Simulation summary

crystal, space group, method, result
Li2CdCl4, C2, r2SCAN+rVV10, ρ_calc 2.92 g cm⁻³; atomization energy per atom 3.19 eV/atom
ScGeF5, Ama2, r2SCAN+rVV10, shear elastic modulus 23.3 GPa; Young's modulus 57.1 GPa
K2UGeO6, P4_2/m, r2SCAN+rVV10, ρ_calc 5.04 g cm⁻³; energy above the convex hull of competing phases -9 meV/atom; atomization energy per atom 5.50 eV/atom
K4BeN2, R-3m, HSE06, heat of formation 0.07 eV/atom